AuPt5 (P4/mmm), (110) face, 3.9 Å thick layer by r2SCAN+SOC (remark: doubtful) => density of states N(E) averaged over approximately EF ± 0.2 eV 1.238 states/eV per atom
CuPd5As (P4/mmm), Cu_Pd^× center (12-fold site), 28-atom host supercell by WC => density of states N(E) averaged over approximately EF ± 0.4 eV 0.551 states/eV per atom
cesium octahydridotriborate (CsB3H8) (Cmcm), H_i^× center, 72-atom supercell, elemental reference states by SevenNet-0+D3(BJ) (machine-learned potential) => E_form 0.38 eV
Sc2RhZn (Fm-3m), neutral Zn-on-Sc antisite, 32-atom cell, from the pure elements by HSE06 (remark: doubtful: it includes the strain energy of another functional's geometry) => E_form 1.01 eV
α-elemental tin, Br_Sn center, substituted fraction x = 1/32 by r²SCAN => mean dopant–neighbour distance over the 4 closest atoms 3.151 Å, change in cell volume per atom -0.221 %
Fe3MnN4 (I-42m), Mn_Fe^× center (site 2 of 2), 32-atom supercell, elemental reference states by PBEsol => E_form -0.31 eV
La3GeS2 (P-3m1), Bi_Ge center, substituted fraction x = 1/4 by optPBE-vdW => energy of substitution -0.09 eV
PbCdP2 (I-42d) by PET-MAD-S 1.6 (machine-learned potential) => elastic stiffness constant C44 31.76 GPa, ω_max(Γ) of the simulation cell 300.9 cm^-1, isotropic Poisson ratio (VRH) 0.324, longitudinal wave velocity of the polycrystalline aggregate 3.840 km/s, aggregate shear-wave velocity VS 1.961 km/s, elastic-constant Debye temperature TD 218.0 K